Computed values

formula & space group & system & method & remark & result \\
\hline
ordered Hf$_{0.5}$Zr$_{0.5}$O$_2$ & Pc, #7 & Al dopant on a Zr site complexed with a W dopant on a Hf site, polar orthorhombic phase, Hf and Zr in alternate (001) planes, charge -2, spin 3/2, about C1 symmetry, nucleus: O with 1 Hf at 2.10 Å, 1 W at 2.10 Å and 1 Zr at 2.11 Å, 2.1 Å from the atom with the most spin & PBEsol on HSE06 geometries & - & isotropic ¹⁷O hyperfine coupling a 1.99 MHz; axial ¹⁷O hyperfine coupling b (A∥ = a + 2b) 1.30 MHz; net spin on the atom (in its Voronoi cell) 0.092 electrons \\
the reaction CH3CHCH2* → CH3CHCH* + H* on Al/Cu-terminated η2-CuAl(001) (axes b < c < a) & - & - & rev-vdW-DF2 & - & C-H distance in the transition state (breaking bond) 1.87 Å; magnitude of the transition state's imaginary frequency (rigid slab) 625 cm-1; net Bader charge on the adsorbate in the transition state -1.51 e; zero-point correction to the forward barrier -0.17 eV \\
clean Co(0001) surface & - & C atom (bonded to H, 2 C and Pt, and to Co of the surface; one of 2 alike) of intact adsorbed Pt(MeCp)Me3, coverage 1.19 × 10¹⁴ cm⁻² & r2SCAN ΔSCF on r2SCAN+rVV10 geometries & its lab check passed, but had no case like this; at best metastable, as a reacted form is lower & core-level C 1s binding energy (from the Fermi level, calibrated to one measured line) 284.54 eV \\
clean Ir(111) surface & - & O atom (in CO; bonded to C) of the adsorbed product of the step CCTBA → CO* + C11H10Co2O5* (CCTBA dissociates at its Co-C bond), coverage 0.98 × 10¹⁴ cm⁻² & PBEsol ΔSCF on r2SCAN+rVV10 geometries & its lab check passed, but had no case like this; the product may have lower forms & core-level O 1s binding energy (from the Fermi level, calibrated to one measured line) 530.20 eV \\
In$_{0.5}$Ga$_{0.5}$As(110) surface carrying 16.5 adsorbed chlorine atoms per nm², with no adsorbates beforehand & - & removal of one surface atom as GaCl3(g), 1.46 nm² surface cell & r2SCAN+rVV10 & not checked against measurements; a rebuilt layer, which a real surface needn't reach; an upper bound; the alloy is an ordered stand-in & removal energy (at the easiest site found, with any ligands taken from the surface) 0.84 eV \\
Ga-Zn-O in the amorphous phase (Ga:Zn at. ratio 5:1) & - & Ga atom (bonded to 4 O at 1.77 to 1.93 Å), sample 3, generated by quenching, no defect introduced & r2SCAN with semicore states & such values missed their lab check; a learned potential made the glass & quadrupole coupling C_Q of ⁷¹Ga -35.8 MHz \\
a single S adatom on bare InAs(110) & - & - & transition-state theory on HSE06//r2SCAN+rVV10 with r2SCAN+rVV10's prefactor & the same calculation in r2SCAN+rVV10 missed its lab check on barriers & rate per path of hopping in the second easiest direction (25 °C) 5.5e-11 s⁻¹; rate per path of hopping in the second easiest direction (100 °C) 2.3e-06 s⁻¹; rate per path of hopping in the second easiest direction (250 °C) 0.45 s⁻¹; rate per path of hopping in the second easiest direction (400 °C) 380 s⁻¹ \\
acetic acid adsorbed on fluorinated anatase TiO2(001), with 4.7 terminal F per nm² & - & coverage 0.78 per nm², intact & r2SCAN+rVV10 & not checked against measurements; the real surface's reconstruction is left out & adsorption energy (negative if bound) -1.45 eV \\